{"formula": "Nb₆GaBi intermetallic", "sg": "Pm3̄", "xc": "PET-MAD-S 1.6 (machine-learned potential)", "remark": "doubtful: the cell is unstable against strain in DFT", "speed of sound (longitudinal, polycrystalline) [km s⁻¹]": 5.039, "vt (polycrystal) [km s⁻¹]": 2.756, "elastic Debye temperature θD [K]": 347.4}
{"formula": "As1 K1 N2", "sg": "Fd3̄m", "xc": "PET-OMAD-S (machine-learned potential)", "speed of sound (longitudinal, polycrystalline) [km s⁻¹]": 6.560, "vt (polycrystal) [km s⁻¹]": 3.656, "elastic Debye temperature θD [K]": 472.4}
{"formula": "Mn₁₃Fe₃ intermetallic", "sg": "Amm2", "xc": "DFT (PBEsol)", "remark": "doubtful", "speed of sound (longitudinal, polycrystalline) [km s⁻¹]": 6.545, "vt (polycrystal) [km s⁻¹]": 3.837, "elastic Debye temperature θD [K]": 577.7}
{"formula": "TaRhCoZn intermetallic", "sg": "F4̄3m", "xc": "PET-OMat-S (machine-learned potential)", "remark": "doubtful: the cell is unstable against strain in DFT", "speed of sound (longitudinal, polycrystalline) [km s⁻¹]": 4.698, "vt (polycrystal) [km s⁻¹]": 2.067, "elastic Debye temperature θD [K]": 287.6}
{"formula": "Ag4PbBi", "sg": "F-43m", "xc": "SevenNet-l3i5 (machine-learned potential)", "speed of sound (longitudinal, polycrystalline) [km s⁻¹]": 2.760, "vt (polycrystal) [km s⁻¹]": 1.037, "elastic Debye temperature θD [K]": 124.5}
{"formula": "Ta₇Fe intermetallic", "sg": "Im3̄m", "xc": "EAM (force field)", "speed of sound (longitudinal, polycrystalline) [km s⁻¹]": 4.012, "vt (polycrystal) [km s⁻¹]": 1.898, "elastic Debye temperature θD [K]": 247.2}
{"formula": "LiRuNiGa", "sg": "F-43m", "xc": "PET-OMat-S (machine-learned potential)", "speed of sound (longitudinal, polycrystalline) [km s⁻¹]": 5.293, "vt (polycrystal) [km s⁻¹]": 2.767, "elastic Debye temperature θD [K]": 398.2}
{"formula": "Ta₃Ag intermetallic", "sg": "Pm3̄n", "xc": "SevenNet-0 (machine-learned potential)", "speed of sound (longitudinal, polycrystalline) [km s⁻¹]": 3.855, "vt (polycrystal) [km s⁻¹]": 1.572, "elastic Debye temperature θD [K]": 201.1}
{"formula": "Al4 As7 B3", "sg": "Imm2", "xc": "DFT (r2SCAN)", "speed of sound (longitudinal, polycrystalline) [km s⁻¹]": 6.541, "vt (polycrystal) [km s⁻¹]": 3.916, "elastic Debye temperature θD [K]": 486.1}
{"formula": "Cd₃Dy intermetallic", "sg": "Fm3̄m", "xc": "MACE-MPA-0 (machine-learned potential)", "remark": "not the ground state", "speed of sound (longitudinal, polycrystalline) [km s⁻¹]": 3.308, "vt (polycrystal) [km s⁻¹]": 1.799, "elastic Debye temperature θD [K]": 209.8}
{"formula": "BaSbO3", "sg": "Pm-3m", "case": "at 2 GPa", "xc": "PET-OMAD-S (machine-learned potential)", "speed of sound (longitudinal, polycrystalline) [km s⁻¹]": 5.784, "vt (polycrystal) [km s⁻¹]": 3.294, "elastic Debye temperature θD [K]": 443.6}
{"formula": "sodium radium rhenium oxide (NaRa₂ReO₆)", "sg": "Fm3̄m", "xc": "PET-MAD-S 1.6 (machine-learned potential)", "speed of sound (longitudinal, polycrystalline) [km s⁻¹]": 3.847, "vt (polycrystal) [km s⁻¹]": 2.473, "elastic Debye temperature θD [K]": 328.0}